Simulation summary

Formula	Symmetry	Functional	Remark	Result
CdMg3O4	P-4m2	GGA-PBEsol	-	formation energy -2.21 eV per atom
AgF2H	P6_3/mmc	r²SCAN	doubtful	hole mass (harmonic mean over directions) 5.910 m_e
TaCo5	Cmmm	r²SCAN	-	net magnetic moment 1.07 μB per atom
NaBaAgHfSe4	I-4	TM	doubtful: it includes the strain energy of another functional's geometry	formation energy -1.19 eV per atom